Calculations on Sc2CoNiZn2 in No. 51 with WC yield a density of states within about 0.4 eV of the Fermi level of 0.857 states/eV per atom.

Calculations on Ba2Ir2Al7Ga in No. 10 with r²SCAN yield a density of states within about 0.4 eV of the Fermi level of 0.328 states/eV per atom.

Calculations on La2Co2ZnCd in No. 164 with HSE (remark: doubtful: a missing or small moment may come from starting with too little spin, or none) yield a density of states within about 0.4 eV of the Fermi level of 0.622 states/eV per atom.

Calculations on W3VS7Te in No. 156 (ferromagnetic configuration) with TM yield a density of states within about 0.4 eV of the Fermi level of 0.173 states/eV per atom, a spin polarisation near the Fermi level of -31.28 % and a largest spin moment on one atom of 0.737 μB.

Calculations on Fe2Co7Ni3 in No. 8 with GGA-PBEsol yield a density of states within about 0.4 eV of the Fermi level of 1.064 states/eV per atom, a spin polarisation near the Fermi level of -49.86 % and a largest spin moment on one atom of 2.544 μB.

Calculations on La4YZr3Bi2Sb2 in No. 5 with r²SCAN+D3(BJ)-ATM yield a density of states within about 0.4 eV of the Fermi level of 1.209 states/eV per atom.

With mBEEF, we obtain for SnTa3Se6Te2 in No. 156 (at 4.5 GPa) a density of states within about 0.4 eV of the Fermi level of 0.516 states/eV per atom.

With HISS, we obtain for V6Cr5Tl in Immm (remark: doubtful: the average over energy may be far from the value at the Fermi level itself, and can even change the other way) a density of states within about 0.4 eV of the Fermi level of 0.488 states/eV per atom.

With HSE, we obtain for Ta8Ru3Zn in No. 123 (at 12 GPa) a density of states within about 0.4 eV of the Fermi level of 0.532 states/eV per atom.

Calculations on Ru5Pt2Si2Ge2 in No. 156 with DFT-LDA yield a density of states within about 0.4 eV of the Fermi level of 0.807 states/eV per atom.

Calculations on IrCr2SbO8 in No. 65 (lattice fixed to that of IrCr2BiO8) with MVS (remark: doubtful) yield a density of states within about 0.4 eV of the Fermi level of 0.221 states/eV per atom, a spin polarisation near the Fermi level of 91.67 % and a largest spin moment on one atom of 2.744 μB.

Calculations on InAl2B5N8 in No. 156 with r²SCAN+D3(BJ)-ATM yield a density of states within about 0.4 eV of the Fermi level of 0.184 states/eV per atom.

With HSE, we obtain for SrCaPtCuAl4 in No. 5 (Amm2 site ordering) a density of states within about 0.4 eV of the Fermi level of 0.360 states/eV per atom.

Calculations on ZrNiGe in Pnma (+3% uniaxial strain along [100], other dimensions held) with r²SCAN yield a density of states within about 0.4 eV of the Fermi level of 0.428 states/eV per atom, an energy relative to the unstrained cell of 10.72 meV/atom and a uniaxial stress, positive in tension of 7.308 GPa.

With HSEsol, we obtain for RhNiPt2Al4 in No. 44 a density of states within about 0.4 eV of the Fermi level of 0.314 states/eV per atom.

With r²SCAN+rVV10, we obtain for Nb2Sn3SSe9 in No. 156 (+1.5% (0001) biaxial strain) a density of states within about 0.4 eV of the Fermi level of 0.304 states/eV per atom, an energy relative to the unstrained cell of 4.836 meV/atom and a mean in-plane stress, positive in tension of 2.106 GPa.

Calculations on Ti3TaNb2GeSi2 in No. 38 with v2-sregTM yield a density of states within about 0.4 eV of the Fermi level of 0.766 states/eV per atom.

With GGA-PBEsol, we obtain for Ti5NbRu6 in No. 71 a density of states within about 0.4 eV of the Fermi level of 0.467 states/eV per atom, a shear modulus (Hill average) of 110.3 GPa, a Young's modulus (Hill average) of 286.7 GPa, a Poisson's ratio (Hill average) of 0.300, a longitudinal speed of sound in a polycrystal of 6.529 km/s and a transverse speed of sound in a polycrystal of 3.493 km/s.

Calculations on SrCu4Sn2 in No. 140 with r²SCAN yield a density of states within about 0.4 eV of the Fermi level of 0.277 states/eV per atom.

With GGA-PBEsol, we obtain for Sc8C2N2Se3S in No. 12 a density of states within about 0.4 eV of the Fermi level of 0.270 states/eV per atom.

With WC, we obtain for MnHg3Se4 in No. 215 (spin-unpolarized) a density of states within about 0.4 eV of the Fermi level of 0.621 states/eV per atom.

With r²SCAN+rVV10, we obtain for Zr2Pt2Se5Te3 in No. 6 a density of states within about 0.4 eV of the Fermi level of 0.221 states/eV per atom.

Calculations on Ta3WAl12 in No. 71 with r²SCAN yield a density of states within about 0.4 eV of the Fermi level of 0.248 states/eV per atom.

Calculations on ordered Pt3Te0.5Se3.5 in No. 8 with rev-vdW-DF2 yield a density of states within about 0.4 eV of the Fermi level of 0.340 states/eV per atom.